Ge6STe5 (space group P1, triclinic) | HSE06@PBE | calculated bandgap energy 0.79 eV
MgZnTe2 (space group P3m1), +1.2% biaxial strain in the (0001) plane | DFT (PBEsol) | cell parameter a 4.448 Å | cell length c 21.72 Å | D_calc 4.618 g/cm3 | average distance from each atom to its closest neighbor 2.688 Å | shortest Mg nearest-neighbour distance 2.753 Å | longest Mg bond length in the first coordination shell 2.796 Å
ordered Mg0.25Hg0.5Zn0.25S (space group P3m1, trigonal) | DFT (PBEsol) | volume 23.1 Å^3/atom
zinc oxide (ZnO), -1.5% axial strain in the [11-20] direction | Tersoff (force field) | frequency of the lowest Γ-point optical mode (negative values denote imaginary frequencies) 92.37 1/cm
ordered AlP0.5Sb0.5 (space group R3m, rhombohedral), +0.5% isotropic strain within the (0001) plane | MACE-MPA-0 (machine-learned potential) (remark: without LO-TO splitting) | highest-frequency Γ mode without LO–TO splitting 405 1/cm
W2MoS6 (space group P3m1), -3% biaxial strain in the (0001) plane | PET-MAD-S 1.6+D3(BJ) (machine-learned potential) | frequency of the lowest Γ-point optical mode (negative values denote imaginary frequencies) 16.77 1/cm
titanium molybdenum nitride (TiMoN2) (space group P-3m1, trigonal), lattice parameters set to ZrMoN2 values | DFT-LDA (remark: doubtful) | N(E) within ~0.2 eV of EF 0.304 states/eV per atom
MoReS4, sheet, +1.5% biaxial strain in its plane | DFT (PBE) | N(E) within ~0.2 eV of EF 0.549 states/eV per atom | ΔE vs. the undeformed cell 3.572 meV per atom | average in-plane stress (tensile positive) 1.071 N/m